{"compound": "gas-phase reaction Zr(MeCp)Me3 → Zr(MeCp)Me2 + Me", "method": "a collision-limit estimate on r2SCAN-D4//PBE0-D3(BJ)", "remark": "not checked against measurements", "log10 k_∞ (s⁻¹), upper bound, 200 °C": -12.6, "log10 k_∞ (s⁻¹), upper bound, 300 °C": -7.2, "log10 k_∞ (s⁻¹), upper bound, 400 °C": -3.4}
{"compound": "Ga vacancy near the interface of Al2O3 on GaN(0001)", "system": "interface 1: Ga-polar GaN(0001) against Al2O3, site 3.4 Å into GaN with 4 N neighbours", "method": "TASK", "remark": "one site in one model; shallow levels aren't counted; the defect moves or rebonds away from this site; includes a wider rearrangement of the stack", "stable charge state at the VBM of GaN [e]": 3, "stable defect charge state at E_F = E_C of GaN [e]": -3}
{"compound": "gas-phase reaction CH3NCCH2 → CH2CN + CH3", "method": "r2SCAN-D4//PBE0-D3(BJ)", "heat of reaction, ΔH, at 298 K [kJ/mol]": 202.2}
{"compound": "amorphous mixed oxide of indium, gallium and zinc in the atomic proportions 5:1:6", "system": "O atom (neighbours Zn at 1.95 Å (which has 4 O), Zn at 1.96 Å (4 O), Zn at 1.98 Å (4 O), In at 2.30 Å (5 O)), quenched sample no. 4, free of defects, convolved with a 1 eV broadening function, energies calibrated on the observed peak of ZnO", "method": "r2SCAN with a full core hole", "remark": "such values missed their lab check; a learned potential made the glass", "onset energy of the oxygen K-edge NEXAFS spectrum at the 0.25 Mb level [eV]": 532.10, "normalized first moment of the O K-edge XAS spectrum over 528–548 eV [eV]": 538.34, "photon energy of the 1st of 2 absorption maxima at the oxygen K edge [eV]": 535.3, "O K-edge XAS peak position (peak 2 of 2) [eV]": 545.1}
{"compound": "polar orthorhombic (Pca21) Hf0.5Zr0.5O2 with Lu on 18.8% of the cation sites and compensating vacancies on 4.69% of the O sites", "system": "stress-free, one quasi-random Hf13Zr13Lu6O61 cell, single domain, axis 1 the long one and 3 along the polarization as counted from fluorite", "method": "HSE06", "remark": "not checked against measurements; the polar phase is strongly distorted", "piezoelectric stress constant e33 [C/m2]": -0.26, "piezoelectric stress constant e31 [C/m2]": -0.11, "piezoelectric stress constant e32 [C/m2]": -0.53, "piezoelectric stress constant e15 [C/m2]": 0.16, "piezoelectric stress constant e24 [C/m2]": 0.70}
{"compound": "isolated neutral Ti–Ir diatomic system", "system": "spin treatment: unrestricted, state: lowest found", "method": "scalar-relativistic r2SCAN", "⟨S²⟩ at 0.3 Å": 8.76, "⟨S²⟩ at 0.35 Å": 0.75, "⟨S²⟩ at 0.4 Å": 0.76, "⟨S²⟩ at 0.45 Å": 3.76, "⟨S²⟩ at 0.5 Å": 3.76, "⟨S²⟩ at 0.6 Å": 3.76}
{"compound": "Si", "system": "Pt on a lattice site complexed with H at an interstitial site, total magnetic moment 1 μB for q = 0 and 0 μB for q = -1", "method": "HISS", "remark": "the spin is unsure; such values missed their lab check", "Franck–Condon relaxation energy in charge state 0 after a vertical transition from charge state -1 [eV]": 0.17, "Huang–Rhys factor S for relaxation in charge state 0 from the geometry of charge state -1": 14, "ħω_eff, charge state q = 0, along the 0/-1 configuration coordinate [meV]": 12, "Franck–Condon relaxation energy in charge state -1 after a vertical transition from charge state 0 [eV]": 0.16, "Huang–Rhys factor S for relaxation in charge state -1 from the geometry of charge state 0": 10, "ħω_eff, charge state q = -1, along the 0/-1 configuration coordinate [meV]": 16}
{"compound": "TiSi2", "space_group": "Fddd", "system": "isolated 1.24 nm thick (010) slab, cell axes a, b, c in order of increasing length, atomic layers: 18, termination: Si on both faces, unrelaxed outermost Si–Ti interlayer spacing: 0.72 Å, temperature: 300 K, transport direction: [100]", "method": "PBEsol on rescaled r2SCAN geometries", "remark": "not checked against measurements", "ballistic conductance per unit width G/W [G₀/nm]": 9.37, "ballistic conductance per unit area [×10¹⁵ S/m²]": 0.590, "specific ballistic conductance (G/A) divided by its bulk value": 0.878, "conductivity normalised by its bulk value at the same constant τ": 0.608}
{"compound": "glassy In2O3", "system": "O atom (neighbours In at 2.13 Å (which has 5 O), In at 2.24 Å (5 O), In at 2.29 Å (5 O), In at 2.52 Å (6 O); 2.71 Å from the defect) at an O vacancy (charge +2; the missing O was bonded to 3 In; nearest metals In at 2.2 Å, In at 2.4 Å, In at 2.6 Å, In at 3.2 Å and In at 3.6 Å)", "method": "LAK with a full core hole on r2SCAN geometries", "remark": "such values missed their lab check; a learned potential made the glass", "ΔE_onset (O K-edge XAS, relative to the same atom without the defect) [eV]": 0.12, "O K-edge XAS spectral centroid relative to that of the same atom in the absence of the defect [eV]": 0.14}
{"compound": "gaseous isopropoxodimethylindium (InMe2(OiPr))", "system": "C atom (bonded to 3 H and C; one of 2 alike), free gas-phase molecule", "method": "RPBE ΔSCF on r2SCAN+rVV10 geometries", "remark": "its lab check passed, but lacked some of these elements", "vacuum-referenced C 1s core-level binding energy calibrated against one experimental peak [eV]": 289.85, "C 1s chemical shift referenced to the carbon atom bonded to 4 H in the free CH4 molecule [eV]": -0.99}
{"compound": "polar o-phase (Pca21) HfO2 (011) film with 8 layers of metal ions and vacuum on both sides", "system": "polar axis [001], O → N on the + face and O → F on the − face, 1 each per 37 Å²", "method": "r2SCAN+rVV10", "remark": "not checked against measurements", "effective coordination number in cation layer 7, counted from the positively polarized surface": 6.8, "effective coordination number in cation layer 8, counted from the positively polarized surface": 5.3}
{"compound": "gaseous GaCl(OiPr)", "system": "name: chloro(isopropoxo)gallium", "method": "B2GP-PLYP-D3(BJ)//ωB97X-D3(BJ)", "remark": "not checked against measurements; the ion is at best metastable", "IE_ad [eV]": 7.41}
{"compound": "β-Si3N4", "space_group": "P63/m", "system": "interstitial Fe, net spin 2 μB at charge 0 and 3 μB at charge -1, in a metastable form at charge 0", "method": "HISS", "remark": "a lower electronic state was found; such values missed their lab check", "Franck–Condon relaxation energy in charge state 0 after a vertical transition from charge state -1 [eV]": 1.14, "Huang–Rhys factor S for relaxation in charge state 0 from the geometry of charge state -1": 32, "ħω_eff, charge state q = 0, along the 0/-1 configuration coordinate [meV]": 30, "Franck–Condon relaxation energy in charge state -1 after a vertical transition from charge state 0 [eV]": 0.88, "Huang–Rhys factor S for relaxation in charge state -1 from the geometry of charge state 0": 27, "ħω_eff, charge state q = -1, along the 0/-1 configuration coordinate [meV]": 27}
{"compound": "gaseous BF2(OMe2)", "system": "name: (dimethyl ether)difluoroboron", "method": "ωB97M-V//ωB97X-D3(BJ)", "remark": "not checked against measurements", "adiabatic EA (anion relaxes to weakly associated fragments) [eV]": 1.03}
{"compound": "cleavage of the Si-N bond in Si(OH)3-NH2 (a Si3N4 model cluster) by aqueous F⁻", "system": "explicit solvation by 4 further H2O, 1 mol dm⁻³ etchant, associative mechanism as an alternative to the lowest route found", "method": "LC-ωPBE-D3(BJ)/SMD//B3LYP-D4", "remark": "this method missed its lab check; ωB97M-V's Si-N barriers are far below those from measured etch rates", "ΔG‡(25 °C, largest rise from reactants or any earlier minimum) [kJ/mol]": 50.4}
{"compound": "an SnS-type monolayer of GeS", "system": "at +2% strain along the armchair axis with the other axis held, in a form with the polar displacement turned along the zigzag axis, on the polar form's lattice", "method": "PBEsol", "remark": "not checked against measurements", "E − E_polar [meV per 4-atom cell]": 140.67}
{"compound": "clean RuAl(110) slab", "system": "C atom (bonded to 2 H, C and S) of intact adsorbed EtSH, areal coverage of 1.00 per square nanometer", "method": "RPBE ΔSCF on r2SCAN+rVV10 geometries", "remark": "its lab check passed, but had no case like this; at best metastable, as a reacted form is lower", "binding energy E_b of the carbon 1s level with respect to the Fermi energy after calibration to one experimental line [eV]": 285.06}
{"compound": "electron-impact dissociative attachment of MoOS2 gas forming MoOS and S⁻", "method": "B2GP-PLYP-D3(BJ)//ωB97X-D3(BJ)", "remark": "not checked against measurements", "0 K thermochemical limit for the reaction [eV]": 2.57}
{"compound": "C", "space_group": "Fd-3m", "system": "silicon replacing carbon at the intrinsic stacking fault on the (111) plane, q = 0", "method": "r2SCAN (VASP)", "net atomic charge of Si from Bader analysis, site nearest the fault plane [e]": 2.9, "minimum Si–C separation for the site nearest the fault plane [Å]": 1.728, "Si off-site displacement (site nearest the fault plane) [Å]": 0.00, "net atomic charge of Si from Bader analysis, far from the fault [e]": 2.9, "minimum Si–C distance far from the fault plane [Å]": 1.722, "off-center displacement of Si far from the fault [Å]": 0.00}
{"compound": "CoCl2(10-14)", "system": "reaction Co* + 2 Cl* + 2 CH3OH(g) → Co vacancy + Co(OCH3)2(g) + 2 HCl(g) at a top Co atom (originally bonded to 5 Cl), 1.49 nm² cell", "method": "ωB97M-V//r2SCAN+rVV10", "remark": "r2SCAN+rVV10 missed its lab check on which materials etch", "energy change of the overall reaction per etched atom [eV]": 4.76}
{"compound": "B2 LuMg", "space_group": "Pm-3m", "system": "r2SCAN structure", "method": "LAK", "average carrier speed at the Fermi level [×10⁵ m/s]": 6.09}
{"compound": "aqueous cleavage of the Hf-N bond of Hf(NH2)3-NHHf(NH2)3 (a cluster model of a nitrogen-rich nitride of Hf) by acid hydrolysis with H3O⁺", "system": "hydrolysis reaction, 3 additional explicit waters, etchant concentration 1 mol/L", "method": "ωB97M-V/SMD//B3LYP-D4", "remark": "this method missed its lab check; includes the metal's uptake of water; the metal may hold too few waters; forms with a further bridge, which can be much lower, were left out", "relative Gibbs energy of the pre-reactive complex (25 °C, separated reactants as zero) [kJ/mol]": -483.7, "ΔG_TS relative to the free reactants for Hf–N bond scission at 25 °C [kJ/mol]": -447.7, "Gibbs free energy of the product complex relative to the separated reactants at 25 °C [kJ/mol]": -458.9}
{"compound": "antipolar o-ZrO2 (Pbca) with Ti substituted at 6.25% of the cation sites", "system": "epitaxially strained to the (001) plane of the polar phase at +3% biaxial strain, in its own lowest-energy orientation, single Zr30Ti2O64 SQS", "method": "r2SCAN+rVV10", "remark": "not checked against measurements", "smallest pseudocubic lattice constant [Å]": 4.886, "second-longest pseudocubic lattice parameter [Å]": 5.192, "length of the longest pseudocubic cell edge [Å]": 5.422}
{"compound": "CoAl", "space_group": "Pm-3m", "system": "C at a vacancy trap on the Al sublattice, C neighbors: 4 Co + 1 Al, incl. vacancy formation energy, μ(C) = μ(diamond), μ(Al) = μ(elemental Al)", "method": "r2SCAN+rVV10 on rescaled r2SCAN geometries", "remark": "not checked against measurements; run without spin, though r2SCAN would give the crystal moments", "E_sol (no ZPE) [eV]": 4.74}
{"compound": "paired La_Hf and V_O at the 180° DW on (010) in o-HfO2 (Pca2_1)", "system": "sign change of the tetragonal order parameter at a locally Pbca wall, polar sheets in register, charge +1 defect at (x, y, z) = (0, 0, 0) and (-0.25, -0.25, -0.25) of the nonpolar parent cell, 3-fold O site, one such defect every 53 Å² of wall, O crosses the metal plane during wall migration", "method": "r2SCAN on r2SCAN+rVV10 geometries", "remark": "not checked against measurements; the defect changes its form as the wall passes; a layer can be half reversed, so the wall's places are only nominal; uncorrected for its images' field, which can attract the wall", "activation energy for the domain wall to step through the defect (easier direction) [eV]": 0.733, "activation energy for the domain wall to step through the defect (harder direction) [eV]": 1.893, "largest overall uphill energy for the domain wall to get past the defect, easier of the two directions [eV]": 0.980, "highest overall energy barrier for domain-wall motion past the defect in the harder direction [eV]": 2.100}
{"compound": "HCl on unpassivated InP(110)", "system": "coverage 0.68 per nm², reacted: split into Cl (on In) and H (on P), 1 Cl-H bond opened", "method": "HSE06-D3//r2SCAN+rVV10", "remark": "the same calculation in r2SCAN+rVV10 missed its lab check; other products may be lower", "adsorption energy of the reacted state relative to the gas-phase molecule (negative if exothermic) [eV]": -1.40}
{"compound": "gas-phase dissociative ionization e⁻ + AlCl(OtBu) → Al(OtBu)⁺ + Cl + 2 e⁻", "method": "CCSD(T)//ωB97X-D3(BJ)", "remark": "not checked against measurements", "0 K thermochemical limit for the reaction [eV]": 11.47}
{"compound": "clean TiN(100) slab", "system": "intact adsorbed thiophene, areal coverage of 0.86 per square nanometer", "method": "r2SCAN on r2SCAN+rVV10 geometries", "work function of the adsorbate-covered surface [eV]": 3.22}
{"compound": "α-Al2O3(0001) (hydroxylated, 15.3 μ-OH/nm²)", "system": "ordered monolayer of the silanetriol C12H25F3O3Si (O-H* + R-Si(OH)3 → O-Si(OH)2R* + H2O, R = 12,12,12-trifluorododecyl), grafting density 3.41 molecules/nm², 2 per simulation cell", "method": "rev-vdW-DF2", "remark": "the silanes aren't cross-linked", "no. of gauche bonds in tails [per cell]": 0, "average number of bonds formed with the substrate [per molecule]": 1, "mean bond length between adsorbate Si and surface O [Å]": 1.68}
{"compound": "the reaction Ir(EtCp)(chd)(g) + 69/2 H2O2(g) → Ir(s) + 13 CO2(g) + 43 H2O(g)", "system": "chd: 1,3-cyclohexadiene", "method": "CCSD(T) with measured sublimation enthalpies", "reaction enthalpy at 298 K [eV]": -114.45}
{"compound": "Ge(110) with adsorbed H covering the rest of the surface", "system": "band of the rock of CH3 bonded to Si (mixed with the wag of SiH2 bonded to C and Ge; 2 modes per cell) at the reacting site after the step SiH3CH3(g) → SiH2CH3* + H* (at two bonded surface atoms (bare Ge and bare Ge)), supercell cross-section 1.4 nm²", "method": "PBEsol", "remark": "the product may have lower forms", "intensity-weighted harmonic frequency ΣI_iω_i/ΣI_i [cm-1]": 815}
{"compound": "Σ11 (332)[1-10] symmetric tilt grain boundary in rock-salt TiC", "method": "r2SCAN", "remark": "not checked against measurements", "work of separation of the interface [J m⁻²]": 5.40}